Calculated properties

HSE06 run on AlN, Mg_Al–Zn_Al pair, charge +1, spin 3/2, about C1 symmetry, nucleus: N with 3 Al at 1.88 to 1.92 Å and 1 Zn at 2.02 Å, 6.11 Å from the atom with the most spin (remark: the ground state is unsure) finished: smallest-magnitude principal value of the ¹⁴N hyperfine tensor = -1.78 MHz, principal component of A(¹⁴N) with the second-largest magnitude = -2.61 MHz, largest-magnitude principal value of the ¹⁴N hyperfine tensor = 17.7 MHz, core contribution to A_iso(¹⁴N) = -7.00 MHz
HSE06 run on h-BN (P63/mmc), Si on B's site next to interstitial H, at the measured lattice, charge +1, spin 1/2, about Cs symmetry, nucleus: N with 3 B at 1.44 to 1.45 Å, 3.63 Å from the atom with the most spin, mean of 2 alike (remark: this charge is never the stable one) finished: smallest-magnitude principal value of the ¹⁴N hyperfine tensor = 1.68 MHz, principal component of A(¹⁴N) with the second-largest magnitude = 1.76 MHz, largest-magnitude principal value of the ¹⁴N hyperfine tensor = 3.21 MHz, core contribution to A_iso(¹⁴N) = -0.32 MHz
HSE06 run on GaN, Hg_Ga center, charge 0, spin 1/2, about Cs symmetry, nucleus: N with 3 Ga at 1.94 to 1.95 Å and 1 Hg at 2.32 Å, with the most spin finished: smallest-magnitude principal value of the ¹⁴N hyperfine tensor = -4.75 MHz, principal component of A(¹⁴N) with the second-largest magnitude = -4.79 MHz, largest-magnitude principal value of the ¹⁴N hyperfine tensor = 80.7 MHz, core contribution to A_iso(¹⁴N) = -29.2 MHz